DFT results

When a boron vacancy in zinc-blende boron nitride (charge 0, spin 3/2, about Td symmetry, nucleus: B with 4 N at 1.52 to 1.58 Å, 1.52 Å from the atom with the most spin, mean of 12 alike) is calculated with HSE06 hybrid DFT (remark: in a test radical the isotropic part was over 25% off the all-electron value), the isotropic component of the boron-11 hyperfine interaction is -5.70 MHz and the b(¹¹B) (A∥ = a + 2b) is 1.00 MHz.